Computed values

Compound & Space group & System & Functional & Remark & Net magnetic moment [μB per atom] \\
\hline
monoclinic Fe₃Co₂Ni₂ & #8 & - & PBEsol & - & 1.8 \\
Al2MnAg & P4/mmm & on the lattice of Al2MnCu & PBE & - & 0.3 \\
L10 MnPd & P4/mmm & - & WC & not the ground state & 2.2 \\
monoclinic VSnAs₂Cl₂ & #10 & at 0.5 GPa & HSE06 & - & 0.2 \\
CaCu5-type LaNi₅ & - & -1.6% equibiaxial strain in (0001) & PBE & - & 0.2 \\
cubic ZnMn₂Se₄ & #227 & under uniaxial strain of +1.5% in the [001] direction, other dimensions fixed & PBEsol & - & 1.1 \\
Co2PdNi & P-6m2 & - & RPBE & - & 1.2 \\
orthorhombic Tl₂CrF₅ & #63 & - & r2SCAN & - & 0.0 \\
trigonal HfVTiO₆ & #156 & at 10 GPa & PBEsol & - & 0.1 \\
K3LiMn2F8 & P-3m1 & - & PBE+U & - & 0.7 \\
hexagonal HfMnGe & #189 & under uniaxial strain of +1.5% in the [0001] direction, other dimensions fixed & r2SCAN & - & 0.9 \\
hexagonal Ni₂Ga₂O₅ & #194 & - & PBE+U & - & 0.4 \\
GdPt2Ga2 & P4/nmm & - & PBE+U & - & 0.0 \\
orthorhombic Pb₂ZrRuO₆ & #25 & - & PBE & - & 0.2 \\
monoclinic FeOCl & #13 & - & HSE06 & - & 0.0 \\
Mn2NBr & R-3m & - & PBE & not the ground state & 1.4 \\